{"compound": "otherwise hydrogen-covered silicon (110) face", "system": "band of the symmetric N-H stretch of NH2 bonded to Si (one mode per cell) at the reacting site after the step NH3(g) → NH2* + H* (at two bonded surface atoms (bare Si and bare Si)), 1.3 nm² cell", "method": "r²SCAN+rVV10", "remark": "the product may have lower forms", "band position (harmonic approximation) [cm⁻¹]": 3501, "anharmonicity-corrected wavenumber (Morse model) [cm⁻¹]": 3342, "harmonic frequency with H replaced by D [cm⁻¹]": 2530}